At the DFT-HSE06 level, a (100)-oriented surface of Sr₂CoWO₆ (strontium cobalt tungstate) (I4/m, tetragonal) (5.5 Å slab) (remark: not the ground state) shows a max. atomic spin moment m_s of 2.478 μB.
According to DFT-r2SCAN, bismuth incorporated on the tellurium sublattice (next to 3 Mn and 1 Pd) in MnPdTe₂ (R3m, rhombohedral) (1 of 14 replaced) has a DOS near E_F (about ±0.4 eV) of 0.483 states/eV per atom, a spin polarization near the Fermi level of 19.55 %, a total spin magnetic moment of the cell of 25.71 μB and a max. atomic spin moment m_s of 4.134 μB.
At the DFT-HSE06 level, Sr₄Cu₂Al₃ (C2/m, monoclinic) (remark: doubtful: it includes the strain energy of another functional's geometry) shows a formation energy of -0.13 eV atom⁻¹.
According to r2SCAN+D3(BJ), a neutral missing oxygen atom in Ca₆Sn₂O (Fm3̄m, cubic) (36-atom supercell, referenced to the pure elements) has a formation energy of 7.11 eV.
According to DFT-r2SCAN, a film with its surfaces parallel to the (112̄0) planes of SrGeF (around 8 Å in thickness, indices relative to the ordered structure's axes) has a calculated smallest direct gap of 0.565 eV.
According to DFT-PBEsol, a (110)-oriented surface of V₂MoMn (F4̄3m, cubic) (8.3 Å slab) has a workfunction of 4.78 eV.
At the DFT-PBEsol level, silicon incorporated on the arsenic sublattice (site 1 of 2) in Ga₂Al₂PAs₃ (Fmm2, orthorhombic) (1 of 12 replaced) shows a substitutional energy of 1.76 eV.
According to DFT (LDA), a (100)-oriented surface of TaRh₂Al (I4/mmm, tetragonal) (6.1 Å slab) has a workfunction of 4.85 eV.